Relaxed structures from a DFT study of Au on Zn's site in Zn4SeS3 (P-43m)

They can include metastable forms and reference structures, such as a clean host or a free molecule. Learned potentials proposed many of the starting structures, and made any amorphous part.

A periodic cell (AuS18Se6Zn23, charge +1), relaxed in r2SCAN with forces of up to 0.13 eV/Å left:
48
Lattice="-5.4591 -5.4591 5.4591 -5.4591 5.4591 5.4591 -5.4591 0 -10.9182" pbc="T T T"
Zn -6.835 -1.35 -9.493
Zn -7.007 1.328 -6.728
S -8.04 -2.782 -5.626
Se -5.475 -0.039 -5.458
Se -10.904 -0.065 -5.442
S -8.235 2.764 -5.403
Au -9.554 -3.646 -4.086
Zn -9.516 1.361 -4.056
Zn -6.834 -1.47 -4.032
S -10.856 2.765 -2.768
S -8.196 -0.066 -2.745
S -2.741 -0.011 -2.748
S -5.483 2.726 -2.74
S -11.092 -2.775 -2.581
Zn -12.173 1.327 -1.529
Zn -6.815 -4.072 -1.359
Zn -9.491 -1.46 -1.379
Zn -14.962 -1.352 -1.382
Zn -4.041 -1.404 -1.39
Zn -6.869 1.374 -1.422
Zn -9.469 4.098 -1.413
S -8.183 -2.765 0.017
Se -10.892 -0.03 -0.003
Se -5.466 -0.008 -0.009
S -8.17 2.73 -0.019
Zn -9.548 -4.065 1.404
Zn -12.335 -1.356 1.431
Zn -6.87 -1.395 1.394
Zn -9.478 1.398 1.395
Zn -4.097 1.411 1.398
Zn -6.848 4.053 1.399
S -5.47 -2.743 2.699
S -8.176 -0.001 2.739
S -2.761 -0.006 2.734
S -10.885 2.7 2.746
S -13.615 0.066 2.758
S -5.457 2.75 2.773
Zn -6.916 -4.033 3.998
Zn -9.535 -1.401 4.038
Zn -4.081 -1.443 4.021
Zn -6.837 1.374 4.085
Se -5.477 -5.351 5.438
S -8.225 -2.747 5.436
Se -10.883 -0.006 5.483
S -8.135 2.755 5.472
Zn -6.907 -1.448 6.831
Zn -9.488 1.421 6.852
S -8.171 -0.008 8.17

A periodic cell (AuS18Se6Zn23, charge +1, atomic moments summing to 1.5 μB), relaxed in r2SCAN:
48
Lattice="-5.4591 -5.4591 5.4591 -5.4591 5.4591 5.4591 -5.4591 0 -10.9182" pbc="T T T"
Zn -6.862 -1.397 -9.495
Zn -6.947 1.359 -6.776
S -8.059 -2.728 -5.579
Se -10.912 -0.04 -5.456
Se -5.448 -0.005 -5.459
S -8.224 2.737 -5.424
Zn -9.517 1.368 -4.059
Au -9.503 -3.805 -4.026
Zn -6.835 -1.411 -4.045
S -10.88 2.737 -2.765
S -8.19 -0.035 -2.735
S -2.716 -0.01 -2.723
S -5.468 2.719 -2.735
S -11.057 -2.716 -2.609
Zn -12.238 1.36 -1.487
Zn -6.844 -4.036 -1.396
Zn -14.956 -1.395 -1.402
Zn -9.502 -1.416 -1.381
Zn -4.047 -1.399 -1.389
Zn -6.861 1.383 -1.41
Zn -9.516 4.057 -1.403
S -8.185 -2.744 0.006
Se -10.909 -0.005 -0.001
Se -5.459 -0.003 0
S -8.182 2.727 -0.015
Zn -9.51 -4.062 1.414
Zn -12.308 -1.406 1.392
Zn -6.863 -1.396 1.399
Zn -9.503 1.4 1.402
Zn -4.071 1.402 1.402
Zn -6.858 4.048 1.399
S -5.464 -2.737 2.717
S -13.623 -0.002 2.736
S -8.187 -0.003 2.73
S -2.738 -0.002 2.728
S -10.898 2.727 2.733
S -5.458 2.738 2.749
Zn -6.878 -4.029 4.044
Zn -9.524 -1.403 4.044
Zn -4.07 -1.416 4.033
Zn -6.852 1.383 4.066
Se -5.46 -5.44 5.458
S -8.208 -2.735 5.452
Se -10.922 -0.008 5.45
S -8.163 2.734 5.462
Zn -6.899 -1.404 6.839
Zn -9.522 1.409 6.842
S -8.199 0.004 8.174

A periodic cell (AuS18Se6Zn23, charge +3), relaxed in r2SCAN with forces of up to 0.10 eV/Å left:
48
Lattice="-5.4591 -5.4591 5.4591 -5.4591 5.4591 5.4591 -5.4591 0 -10.9182" pbc="T T T"
Zn -6.984 1.309 -6.754
S -8.012 -2.516 -5.743
Se -5.415 0.027 -5.498
S -8.242 2.74 -5.433
Se -10.735 -4.256 -4.241
Zn -6.776 -1.334 -4.065
Zn -9.541 1.333 -4.106
S -8.2 -0.024 -2.781
S -10.865 2.746 -2.827
S -11.167 -2.71 -2.723
S -2.701 -0.056 -2.709
S -5.41 2.623 -2.721
Zn -12.213 1.388 -1.528
Zn -9.418 -1.38 -1.393
Zn -4.094 -1.407 -1.404
Zn -6.881 1.369 -1.406
Zn -6.792 -4.046 -1.34
Zn -9.578 3.961 -1.338
S -8.208 -2.764 -0.025
Se -10.939 -0.037 -0.038
Se -5.504 -0.044 -0.029
S -8.199 2.678 0.002
Au -13.789 1.239 1.23
Zn -9.476 -4.108 1.405
Zn -12.197 -1.563 1.39
Zn -6.913 -1.391 1.365
Zn -9.505 1.368 1.402
Zn -4.179 1.377 1.352
Zn -6.877 4.036 1.359
Zn -1.627 -1.569 1.625
S -5.503 -2.753 2.687
S -8.212 -0.027 2.728
S -2.815 0.028 2.711
S -10.928 2.7 2.695
S -5.512 2.718 2.734
S -13.438 -0.275 2.917
Zn -3.845 3.799 3.79
Zn -7.104 -3.835 3.863
Zn -9.571 -1.396 4.018
Zn -4.225 -1.368 3.988
Zn -6.901 1.371 4.053
S -8.181 2.751 5.446
S -8.274 -2.74 5.467
Se -10.911 -0.035 5.473
Se -5.518 -0.016 5.454
Zn -7.03 -1.292 6.778
Zn -9.563 1.415 6.795
S -8.263 0.062 8.21

A periodic cell (AuS18Se6Zn23, charge +3, atomic moments summing to 1.4 μB), relaxed in r2SCAN:
48
Lattice="-5.4591 -5.4591 5.4591 -5.4591 5.4591 5.4591 -5.4591 0 -10.9182" pbc="T T T"
Zn -7.039 1.286 -6.711
S -7.971 -2.531 -5.717
Se -5.396 0.035 -5.528
S -8.251 2.747 -5.412
Se -10.964 -4.249 -4.231
Au -8.536 -4.221 -4.24
Zn -6.735 -1.345 -4.079
Zn -9.537 1.335 -4.072
S -8.155 -0.022 -2.802
S -10.86 2.769 -2.817
S -11.207 -2.706 -2.716
S -2.708 -0.054 -2.722
S -5.397 2.634 -2.747
Zn -12.181 1.38 -1.481
Zn -9.33 -1.387 -1.396
Zn -4.087 -1.417 -1.416
Zn -6.857 1.38 -1.422
Zn -9.522 3.983 -1.36
Se -10.882 -0.089 -0.093
S -8.147 -2.785 -0.031
Se -5.491 -0.047 -0.031
S -8.177 2.677 -0.009
Zn -9.465 -4.096 1.375
Zn -12.181 -1.521 1.372
Zn -6.901 -1.386 1.373
Zn -9.504 1.347 1.361
Zn -4.181 1.372 1.356
Zn -6.869 4.038 1.354
Zn -1.68 -1.618 1.657
S -5.5 -2.758 2.726
S -8.202 -0.02 2.725
S -2.845 0.007 2.735
S -10.882 2.702 2.675
S -5.506 2.72 2.738
S -13.405 -0.243 2.89
Zn -7.152 -3.825 3.843
Zn -3.847 3.805 3.808
Zn -9.578 -1.384 4.001
Zn -4.199 -1.4 4.042
Zn -12.203 1.41 4.078
Zn -6.887 1.365 4.057
S -8.191 2.733 5.448
S -8.296 -2.723 5.465
Se -10.895 -0.032 5.479
Se -5.508 -0.021 5.48
Zn -7.086 -1.245 6.768
Zn -9.569 1.416 6.817
S -8.267 0.079 8.244

A periodic cell (AuS18Se6Zn23, charge -1), relaxed in r2SCAN with forces of up to 0.10 eV/Å left:
48
Lattice="-5.4591 -5.4591 5.4591 -5.4591 5.4591 5.4591 -5.4591 0 -10.9182" pbc="T T T"
Zn -6.875 1.395 -6.861
S -8.1 -2.641 -5.591
Se -5.435 0.002 -5.487
S -8.204 2.715 -5.462
Zn -6.849 -1.406 -4.102
Zn -9.512 1.383 -4.074
Au -9.331 -3.882 -3.867
S -2.726 -0.027 -2.759
S -10.899 2.716 -2.768
S -11.04 -2.638 -2.65
S -8.185 -0.024 -2.744
S -5.431 2.684 -2.744
Zn -6.863 -4.095 -1.413
Zn -9.545 -1.403 -1.405
Zn -4.051 -1.42 -1.418
Zn -12.305 1.409 -1.435
Zn -6.86 1.375 -1.419
Zn -9.511 4.024 -1.406
S -8.178 -2.734 -0.019
Se -10.924 0.013 0.003
Se -5.45 -0.019 -0.018
S -8.18 2.688 0.008
Zn -9.492 -4.081 1.368
Zn -12.298 -1.438 1.381
Zn -6.853 -1.416 1.386
Zn -9.524 1.386 1.406
Zn -4.041 1.388 1.372
Zn -6.847 4.035 1.384
S -5.468 -2.737 2.718
S -8.185 -0.018 2.721
S -2.712 0.001 2.683
S -10.922 2.719 2.724
S -5.453 2.696 2.703
S -13.545 -0.142 2.807
Zn -9.52 -1.42 4.048
Zn -4.043 -1.384 4.015
Zn -6.834 -4.119 4.061
Zn -6.854 1.386 4.053
Zn -4.093 4.061 4.066
S -8.183 -2.745 5.427
Se -5.462 -0.02 5.445
S -8.195 2.707 5.443
Se -5.45 5.447 5.441
Se -10.898 -0.015 5.464
Zn -6.825 4.064 6.802
Zn -6.892 -1.391 6.857
Zn -9.519 1.4 6.862
S -8.21 0.007 8.186

A periodic cell (AuS18Se6Zn23, atomic moments summing to 0.7 μB), relaxed in r2SCAN with forces of up to 0.12 eV/Å left:
48
Lattice="-5.4591 -5.4591 5.4591 -5.4591 5.4591 5.4591 -5.4591 0 -10.9182" pbc="T T T"
Zn -6.832 -1.373 -9.492
Zn -6.948 1.344 -6.772
S -8.043 -2.701 -5.647
Se -10.909 -0.038 -5.458
Se -5.443 -0.014 -5.456
S -8.215 2.739 -5.423
Au -9.562 -3.649 -4.102
Zn -6.835 -1.43 -4.067
Zn -9.506 1.367 -4.06
S -10.868 2.731 -2.759
S -8.189 -0.05 -2.733
S -2.729 -0.021 -2.739
S -5.461 2.706 -2.734
S -11.104 -2.693 -2.589
Zn -12.217 1.338 -1.488
Zn -14.962 -1.369 -1.378
Zn -9.522 -1.428 -1.377
Zn -4.053 -1.418 -1.4
Zn -6.865 1.375 -1.405
Zn -9.471 4.064 -1.404
S -8.178 -2.749 -0.005
Se -10.902 -0.013 0.017
Se -5.458 -0.017 -0.001
S -8.177 2.706 0.009
Zn -9.514 -4.061 1.398
Zn -12.329 -1.385 1.434
Zn -6.871 -1.405 1.396
Zn -9.507 1.394 1.411
Zn -4.08 1.414 1.39
Zn -6.845 4.044 1.395
S -5.472 -2.733 2.717
S -8.184 -0.011 2.742
S -2.749 0.012 2.71
S -10.917 2.708 2.741
S -13.618 -0.025 2.761
S -5.449 2.74 2.761
Zn -6.884 -4.056 4.031
Zn -4.064 -1.41 4.014
Zn -9.532 -1.414 4.054
Zn -12.314 1.347 4.064
Zn -6.848 1.386 4.076
Se -5.472 -5.409 5.447
S -8.199 -2.738 5.447
Se -10.89 -0.011 5.478
S -8.155 2.746 5.474
Zn -6.901 -1.403 6.847
Zn -9.514 1.419 6.859
S -8.198 0.009 8.175

A periodic cell (AuS18Se6Zn23, charge +2, atomic moments summing to 2.2 μB), relaxed in r2SCAN with forces of up to 0.11 eV/Å left:
48
Lattice="-5.4591 -5.4591 5.4591 -5.4591 5.4591 5.4591 -5.4591 0 -10.9182" pbc="T T T"
Zn -6.905 1.361 -6.825
S -8.121 -2.667 -5.532
Se -10.916 -0.001 -5.452
Se -5.445 -0.002 -5.474
S -8.198 2.731 -5.463
Zn -9.508 1.386 -4.062
Au -9.468 -3.99 -4.007
Zn -6.822 -1.377 -4.023
S -10.994 -2.669 -2.672
S -8.181 -0.005 -2.732
S -2.72 -0.008 -2.725
S -10.905 2.732 -2.746
S -5.45 2.718 -2.726
Zn -6.818 -4.027 -1.37
Zn -9.469 -1.382 -1.373
Zn -4.06 -1.386 -1.391
Zn -12.279 1.371 -1.449
Zn -6.853 1.401 -1.397
Zn -9.53 4.011 -1.371
S -8.186 -2.74 0.003
Se -10.927 -0.007 -0.004
Se -5.469 -0.002 0
Se -0.023 -0.009 -0.02
S -8.178 2.722 0.004
Zn -9.508 -4.061 1.41
Zn -12.281 -1.457 1.372
Zn -6.863 -1.391 1.402
Zn -9.505 1.394 1.401
Zn -4.081 1.401 1.396
Zn -6.857 4.055 1.403
S -5.463 -2.74 2.719
S -8.188 -0.001 2.727
S -2.731 0 2.717
S -10.903 2.725 2.726
S -5.465 2.732 2.742
S -13.581 -0.06 2.779
Zn -6.899 -4.011 4.03
Zn -9.512 -1.395 4.048
Zn -4.113 -1.371 4.016
Zn -6.868 1.395 4.06
S -8.206 -2.737 5.463
Se -10.916 -0.015 5.455
S -8.182 2.736 5.454
Zn -6.911 -1.365 6.816
Zn -9.529 1.411 6.84
Zn -6.887 4.029 6.888
S -8.207 0.012 8.185
Zn -9.492 -1.423 9.491

A periodic cell (AuS36Se12Zn47, charge +1, atomic moments summing to 1.5 μB), relaxed in r2SCAN:
96
Lattice="5.4591 10.9182 5.4591 5.4591 5.4591 -10.9182 -5.4591 10.9182 -5.4591" pbc="T T T"
Au 1.494 17.787 -14.83
Zn 1.384 14.921 -12.281
S 2.732 13.618 -10.899
Se 0.005 16.387 -10.933
S 2.717 19.098 -10.941
Se 5.463 21.829 -10.913
Zn 4.002 9.567 -9.547
Zn 1.372 12.321 -9.51
Zn -1.404 14.978 -9.541
Zn 4.05 14.974 -9.527
Zn 1.405 17.776 -9.515
Zn 4.048 20.422 -9.536
S 5.362 8.268 -8.174
S -2.724 10.925 -8.193
S 2.703 10.941 -8.178
S -0.006 13.672 -8.19
S 5.46 13.655 -8.191
S 2.731 16.381 -8.19
S 5.449 19.104 -8.198
S 2.725 21.827 -8.204
S 5.453 24.557 -8.189
Zn 1.382 9.519 -6.866
Zn 6.858 9.532 -6.864
Zn -1.385 12.31 -6.878
Zn 4.051 12.336 -6.864
Zn 1.406 14.996 -6.856
Zn 6.85 14.981 -6.864
Zn 4.064 17.775 -6.858
Zn 1.39 20.433 -6.871
Zn 6.839 20.435 -6.872
Zn 4.036 23.223 -6.869
Zn 4.03 6.853 -6.849
Se 0.008 5.458 -5.461
S 2.722 8.206 -5.462
Se 5.455 10.934 -5.464
S -2.706 13.706 -5.526
S 2.72 13.652 -5.46
S 8.2 13.666 -5.455
Se 0.002 16.394 -5.453
Se 5.458 16.379 -5.457
S 2.72 19.105 -5.469
S 8.174 19.115 -5.469
Se 5.447 21.84 -5.466
Se -0.007 10.923 -5.45
Zn 1.418 6.849 -4.063
Zn -1.349 9.449 -4.078
Zn 4.058 9.528 -4.062
Zn 1.407 12.319 -4.052
Zn 6.867 12.324 -4.053
Zn 4.049 14.977 -4.071
Zn 6.855 17.783 -4.062
Zn 4.05 20.431 -4.079
Zn -1.395 14.993 -4.048
Zn 9.514 14.978 -4.027
Zn 1.413 17.785 -4.043
S 2.748 5.466 -2.741
S 0.027 8.156 -2.721
S 5.458 8.191 -2.741
S -2.634 10.785 -2.654
S 2.731 10.919 -2.73
S -0.012 13.643 -2.737
S 5.45 13.647 -2.741
S -2.72 16.388 -2.718
S 2.727 16.372 -2.727
S 8.18 16.383 -2.732
S 0.009 19.128 -2.713
S 5.45 19.113 -2.737
Zn 1.385 4.079 -1.435
Zn -1.396 6.836 -1.396
Zn 4.064 6.869 -1.404
Zn 1.397 9.515 -1.404
Zn -1.374 12.307 -1.379
Zn 4.063 12.31 -1.399
Zn 1.392 14.973 -1.405
Zn 6.842 14.969 -1.412
Zn -1.379 17.785 -1.38
Zn 4.075 17.762 -1.408
Zn 1.442 20.435 -1.395
Se 0.014 5.463 0.008
S 2.733 8.192 0.001
Se 0.019 10.91 0.018
Se 5.465 10.918 -0.003
S 2.727 13.644 -0.01
S 8.182 13.651 -0.013
S 2.738 19.092 -0.005
Zn 1.412 6.866 1.411
Zn 4.061 9.522 1.389
Zn 1.411 12.324 1.409
Zn 6.862 12.319 1.397
Zn 4.05 14.975 1.381
Zn 1.406 17.771 1.405
S 2.739 10.918 2.735
S 5.456 13.652 2.716
S 2.728 16.372 2.727
Zn 4.045 12.347 4.044
Se 5.45 10.93 5.45

A periodic cell (AuS36Se12Zn47, charge -1), relaxed in r2SCAN:
96
Lattice="5.4591 10.9182 5.4591 5.4591 5.4591 -10.9182 -5.4591 10.9182 -5.4591" pbc="T T T"
Au 1.6 17.976 -14.759
S 2.731 10.927 -13.644
Zn 1.397 14.951 -12.31
Zn 4.043 17.758 -12.331
Se -0.001 10.927 -10.926
Se 5.461 10.909 -10.912
S 2.734 13.627 -10.902
Se 0 16.384 -10.934
Se 5.472 16.39 -10.903
S 2.72 19.108 -10.927
Zn 4.032 9.529 -9.512
Zn 1.403 12.32 -9.511
Zn 6.861 12.311 -9.514
Zn -1.396 14.992 -9.533
Zn 4.062 14.974 -9.534
Zn 1.397 17.776 -9.529
Zn 4.048 20.433 -9.538
S 2.708 10.937 -8.174
S 8.184 10.912 -8.191
S 5.452 13.644 -8.188
S 0.012 13.665 -8.217
S 2.734 16.38 -8.2
S 8.188 16.382 -8.187
S 5.452 19.115 -8.194
S 2.729 21.835 -8.19
S 5.445 24.57 -8.199
S 5.33 8.281 -8.096
Zn 1.384 9.53 -6.855
Zn 6.832 9.515 -6.868
Zn -1.394 12.334 -6.886
Zn 1.388 14.987 -6.872
Zn 6.855 14.979 -6.869
Zn 4.057 17.779 -6.866
Zn 1.385 20.441 -6.868
Zn 6.855 20.437 -6.865
Zn 4.054 23.246 -6.871
Zn 4.027 6.868 -6.849
Zn 4.053 12.317 -6.849
S -2.645 13.737 -5.579
S 2.725 2.737 -5.463
Se -0.008 5.467 -5.461
Se -0.02 10.924 -5.461
S 8.17 13.64 -5.465
S 2.711 13.653 -5.463
Se 0.019 16.396 -5.457
Se 5.46 16.384 -5.461
S 2.735 19.124 -5.47
S 8.181 19.112 -5.465
S 2.699 8.204 -5.445
Se -5.442 10.946 -5.441
Se 5.458 10.938 -5.439
Zn 1.406 6.858 -4.053
Zn -1.392 9.491 -4.062
Zn 4.044 9.527 -4.071
Zn 1.38 12.315 -4.061
Zn -1.411 14.973 -4.084
Zn 4.047 14.979 -4.075
Zn 9.532 15.004 -4.113
Zn 1.415 17.79 -4.061
Zn 6.869 17.784 -4.052
Zn 4.058 20.453 -4.061
Zn 6.855 12.33 -4.043
S -0.005 2.738 -2.736
S 2.746 5.48 -2.747
S 0.015 8.168 -2.724
S 5.453 8.197 -2.742
S 2.713 10.919 -2.726
S -0.013 13.649 -2.734
S 5.444 13.662 -2.723
S 2.726 16.375 -2.73
S 8.184 16.373 -2.735
S -0.006 19.1 -2.746
S 5.453 19.113 -2.733
S 2.725 21.835 -2.731
S -2.639 10.789 -2.639
Zn 1.408 4.075 -1.421
Zn -1.385 6.856 -1.384
Zn 4.07 6.861 -1.398
Zn 1.382 9.515 -1.395
Zn 4.045 12.317 -1.402
Zn 1.38 14.974 -1.409
Zn 6.853 14.989 -1.404
Zn -1.416 17.781 -1.415
Zn 4.046 17.784 -1.404
Zn 1.348 20.465 -1.385
S 2.728 8.186 -0.003
Se 5.455 10.926 0.002
S 2.724 13.656 -0.005
Se -0.004 16.389 -0.002
S 2.719 19.111 -0.015
Zn 4.05 9.521 1.398
Zn 1.412 12.321 1.413
Zn 6.865 12.326 1.412
Zn 4.053 14.979 1.396
Zn 1.403 17.792 1.404
Zn 4.089 12.298 4.087

A periodic cell (AuS36Se12Zn47, atomic moments summing to 0.7 μB), relaxed in r2SCAN:
96
Lattice="5.4591 10.9182 5.4591 5.4591 5.4591 -10.9182 -5.4591 10.9182 -5.4591" pbc="T T T"
Au 1.342 18.183 -15.03
S 2.723 21.795 -13.652
S -0.002 13.65 -13.648
S 2.744 16.353 -13.631
Zn 4.061 12.287 -12.315
Zn 1.433 14.983 -12.341
Zn 4.051 17.715 -12.324
Zn 4.048 23.221 -12.327
Se 5.459 10.871 -10.916
S 2.74 13.627 -10.928
Se 0.003 16.352 -10.919
Se 5.476 16.362 -10.898
S 2.728 19.087 -10.923
Se 5.452 21.834 -10.922
Zn 1.407 12.311 -9.554
Zn 4.007 9.52 -9.515
Zn 6.85 12.28 -9.523
Zn -1.412 14.964 -9.534
Zn 4.059 14.956 -9.53
Zn 1.399 17.761 -9.521
Zn 6.86 17.774 -9.514
Zn 4.049 20.424 -9.534
Zn 6.856 23.239 -9.519
S 2.696 10.927 -8.186
S 0.028 13.649 -8.233
S 5.458 13.622 -8.192
S 2.73 16.362 -8.196
S 8.179 16.364 -8.195
S 5.448 19.099 -8.195
S 2.725 21.827 -8.198
S 8.179 21.827 -8.196
S 5.272 8.221 -8.053
Zn 1.381 9.505 -6.867
Zn -1.313 12.258 -6.944
Zn 4.043 12.306 -6.862
Zn 1.396 14.969 -6.871
Zn 6.846 14.964 -6.869
Zn 4.052 17.763 -6.872
Zn 9.492 17.781 -6.882
Zn 1.386 20.43 -6.873
Zn 6.844 20.429 -6.873
Zn 4.048 23.236 -6.878
Zn 3.971 6.799 -6.769
Zn 6.843 9.488 -6.841
S -2.598 13.679 -5.642
S -2.733 8.191 -5.458
Se -0.003 10.893 -5.453
Se 5.454 10.92 -5.454
S 2.717 13.637 -5.461
S 8.2 13.659 -5.457
Se 0.002 16.379 -5.462
Se 5.453 16.366 -5.466
S 2.718 19.096 -5.475
S 8.167 19.1 -5.468
Se 5.45 21.833 -5.476
S 2.683 8.19 -5.427
Zn 4.045 9.51 -4.06
Zn 1.394 12.301 -4.057
Zn 6.864 12.321 -4.053
Zn -1.384 14.946 -4.072
Zn 4.042 14.972 -4.071
Zn 1.403 17.78 -4.05
Zn 6.848 17.765 -4.061
Zn 4.053 20.422 -4.086
Zn 1.361 6.852 -4.049
Zn -1.426 9.524 -4.024
Zn 9.531 14.999 -4.045
S 2.728 5.467 -2.759
S 2.733 21.821 -2.751
S -0.012 8.169 -2.716
S 5.453 8.177 -2.738
S 2.72 10.903 -2.725
S -0.008 13.627 -2.728
S 5.44 13.638 -2.737
S 2.718 16.369 -2.731
S 8.165 16.362 -2.724
S -0.001 19.119 -2.717
S 5.444 19.099 -2.743
Zn 1.4 4.058 -1.448
Zn 4.052 6.845 -1.411
Zn 1.386 9.497 -1.396
Zn 4.043 12.304 -1.403
Zn 1.382 14.965 -1.407
Zn 6.831 14.963 -1.404
Zn 4.038 17.777 -1.406
Zn 1.412 20.458 -1.387
Se -0.015 0.043 -0.014
S 2.722 8.162 0.003
Se 5.45 10.906 -0.003
S 2.72 13.641 -0.007
S 8.172 13.64 -0.012
Se 5.44 16.374 -0.006
Zn 4.045 9.504 1.389
Zn 6.853 12.305 1.392
Zn 4.042 14.97 1.387
S 5.447 13.64 2.711

A periodic cell (AuS18Se6Zn23, atomic moments summing to 0.7 μB), relaxed in r2SCAN with forces of up to 0.13 eV/Å left:
48
Lattice="-5.4591 -5.4591 5.4591 -5.4591 5.4591 5.4591 -5.4591 0 -10.9182" pbc="T T T"
Zn -6.876 -1.416 -9.496
Zn -9.5 4.041 -6.861
Zn -6.912 1.368 -6.83
S -8.144 -2.693 -5.61
Se -5.463 -0.021 -5.465
S -8.218 2.702 -5.441
Zn -6.882 -1.434 -4.093
Zn -9.536 1.356 -4.07
Au -9.446 -3.995 -3.965
S -10.904 2.711 -2.759
S -11.08 -2.692 -2.674
S -8.204 -0.043 -2.743
S -2.721 -0.032 -2.72
S -5.446 2.667 -2.729
Zn -6.873 -4.102 -1.407
Zn -9.555 -1.434 -1.422
Zn -4.081 -1.42 -1.407
Zn -12.294 1.379 -1.448
Zn -6.876 1.36 -1.406
Zn -9.528 4 -1.367
S -8.214 -2.765 -0.026
Se -10.934 -0.026 -0.008
Se -5.473 -0.023 0.001
S -8.195 2.671 0.027
Zn -9.511 -4.102 1.394
Zn -12.289 -1.468 1.395
Zn -6.898 -1.421 1.371
Zn -9.548 1.361 1.411
Zn -4.083 1.402 1.386
Zn -6.866 4.032 1.396
S -5.495 -2.735 2.706
S -8.204 -0.028 2.727
S -2.754 0.003 2.702
S -10.944 2.707 2.725
S -5.473 2.719 2.746
S -13.583 -0.161 2.795
Zn -6.873 -4.047 4.05
Zn -9.541 -1.421 4.049
Zn -4.093 -1.394 4.012
Zn -6.878 1.375 4.059
S -8.213 -2.742 5.444
Se -5.484 -0.03 5.449
Se -5.477 5.445 5.45
Se -10.923 -0.024 5.465
S -8.193 2.724 5.453
Zn -6.921 -1.388 6.85
Zn -9.549 1.405 6.848
S -8.228 0.011 8.179

A periodic cell (AuS18Se6Zn23, charge +2, net moment 3 μB), relaxed in HSE06:
48
Lattice="-5.4591 -5.4591 5.4591 -5.4591 5.4591 5.4591 -5.4591 0 -10.9182" pbc="T T T"
Zn -6.905 -1.436 -9.47
Zn -6.906 1.352 -6.817
S -8.134 -2.68 -5.512
Se -10.917 -0.002 -5.458
Se -5.449 -0.008 -5.466
S -8.197 2.73 -5.457
Zn -9.517 1.38 -4.061
Au -9.476 -4.009 -4.028
Zn -6.82 -1.373 -4.001
S -10.965 -2.688 -2.683
S -8.183 0.001 -2.729
S -2.716 -0.005 -2.716
S -10.912 2.733 -2.742
S -5.454 2.72 -2.723
Zn -12.278 1.358 -1.454
Zn -6.818 -4.003 -1.37
Zn -14.931 -1.434 -1.443
Zn -9.453 -1.377 -1.365
Zn -4.055 -1.385 -1.387
Zn -6.847 1.397 -1.391
Zn -9.543 4.002 -1.359
S -8.19 -2.743 0.011
Se -10.921 -0.006 -0.007
Se -5.466 -0.004 0.001
S -8.173 2.726 0.003
Zn -9.508 -4.065 1.423
Zn -12.269 -1.457 1.364
Zn -6.863 -1.387 1.4
Zn -9.495 1.396 1.403
Zn -4.091 1.405 1.396
Zn -6.859 4.065 1.403
S -5.46 -2.741 2.713
S -8.189 -0.002 2.727
S -2.736 0.006 2.724
S -10.895 2.728 2.726
S -5.469 2.742 2.742
S -13.602 -0.043 2.767
Zn -6.905 -3.994 4.022
Zn -9.518 -1.391 4.045
Zn -4.121 -1.369 4.009
Zn -6.866 1.392 4.052
Se -10.928 -0.009 5.444
Se -5.474 5.449 5.445
S -8.212 -2.735 5.463
S -8.173 2.736 5.451
Zn -6.907 -1.368 6.802
Zn -9.529 1.412 6.827
S -8.202 0.009 8.175

A periodic cell (AuS18Se6Zn23, charge +1, net moment 2 μB), relaxed in HSE06:
48
Lattice="-5.4591 -5.4591 5.4591 -5.4591 5.4591 5.4591 -5.4591 0 -10.9182" pbc="T T T"
Zn -6.869 -1.403 -9.48
Zn -6.954 1.34 -6.766
S -8.043 -2.743 -5.581
Se -10.91 -0.041 -5.453
Se -5.448 -0.003 -5.454
Se -10.91 -5.442 -5.45
S -8.221 2.736 -5.423
Zn -9.519 1.363 -4.06
Au -9.512 -3.783 -4.035
Zn -6.821 -1.408 -4.045
S -10.88 2.737 -2.762
S -8.192 -0.041 -2.739
S -2.71 -0.008 -2.714
S -5.473 2.725 -2.735
S -11.062 -2.727 -2.592
Zn -12.226 1.34 -1.495
Zn -6.839 -4.027 -1.39
Zn -14.941 -1.4 -1.409
Zn -9.503 -1.411 -1.371
Zn -4.053 -1.395 -1.386
Zn -6.861 1.376 -1.409
Zn -9.531 4.06 -1.395
S -8.189 -2.744 0.01
Se -10.905 -0.003 -0.001
Se -5.46 0 0.001
S -8.181 2.735 -0.022
Zn -9.513 -4.065 1.417
Zn -12.298 -1.406 1.375
Zn -6.861 -1.39 1.395
Zn -9.5 1.401 1.394
Zn -4.082 1.403 1.405
Zn -6.856 4.051 1.397
S -5.46 -2.738 2.71
S -13.64 0.015 2.714
S -8.185 0.001 2.729
S -2.75 -0.008 2.733
S -10.894 2.723 2.731
S -5.461 2.745 2.756
Zn -6.879 -4.015 4.042
Zn -9.525 -1.399 4.042
Zn -4.076 -1.422 4.039
Zn -6.847 1.379 4.071
Se -10.928 -0.009 5.443
S -8.213 -2.737 5.455
S -8.159 2.741 5.459
Zn -6.895 -1.408 6.835
Zn -9.523 1.409 6.83
S -8.198 0.002 8.164

A periodic cell (AuS18Se6Zn23, net moment 1 μB), relaxed in HSE06:
48
Lattice="-5.4591 -5.4591 5.4591 -5.4591 5.4591 5.4591 -5.4591 0 -10.9182" pbc="T T T"
Zn -6.829 -1.372 -9.489
Zn -6.942 1.338 -6.768
S -8.058 -2.707 -5.638
Se -10.913 -0.04 -5.454
Se -5.445 -0.03 -5.458
S -8.211 2.736 -5.416
Au -9.576 -3.659 -4.117
Zn -6.833 -1.437 -4.06
Zn -9.515 1.368 -4.059
S -10.869 2.738 -2.752
S -8.192 -0.05 -2.738
S -2.728 -0.02 -2.735
S -5.455 2.702 -2.732
S -11.098 -2.706 -2.602
Zn -12.218 1.34 -1.479
Zn -14.947 -1.374 -1.376
Zn -9.519 -1.435 -1.38
Zn -4.055 -1.41 -1.394
Zn -6.863 1.373 -1.41
Zn -9.461 4.068 -1.408
S -8.182 -2.757 0
Se -10.904 -0.024 0.016
Se -5.459 -0.009 0.001
S -8.173 2.705 0.009
Zn -9.521 -4.073 1.396
Zn -12.327 -1.388 1.446
Zn -6.875 -1.399 1.388
Zn -9.509 1.392 1.407
Zn -4.08 1.417 1.394
Zn -6.845 4.045 1.399
S -5.473 -2.73 2.71
S -13.626 -0.011 2.747
S -8.182 -0.005 2.74
S -2.746 0.013 2.71
S -10.909 2.706 2.746
S -5.447 2.744 2.767
Zn -6.885 -4.049 4.03
Zn -9.535 -1.405 4.048
Zn -4.067 -1.404 4.014
Zn -12.317 1.349 4.06
Zn -6.844 1.384 4.076
S -8.206 -2.737 5.443
Se -5.456 -5.394 5.456
Se -10.895 -0.009 5.477
S -8.149 2.75 5.47
Zn -6.906 -1.405 6.847
Zn -9.512 1.422 6.849
S -8.196 0.013 8.176
